DFT results

r2SCAN with HSE06's shift run on melt-quenched amorphous 44.8TiO2·21.2Al2O3·33.9HfO2 (remark: a learned potential made the glass) finished: calculated Tauc gap = 4.245 eV, refractive index at 633 nm = 2.079
r2SCAN with HSE06's shift run on melt-quenched amorphous Ge31Si26Te21Se22 (remark: a learned potential made the glass; this method failed a lab check: Tauc gap, between like materials) finished: calculated Tauc gap = 0.934 eV
r2SCAN with HSE06's shift run on amorphous Si76Y24 oxide (remark: a learned potential made the glass) finished: calculated Tauc gap = 6.574 eV, refractive index at 633 nm = 1.596
r2SCAN with HSE06's shift run on amorphous Ge31Sb30Se34S5 (remark: a learned potential made the glass; this method failed a lab check: Tauc gap, between like materials) finished: calculated Tauc gap = 0.540 eV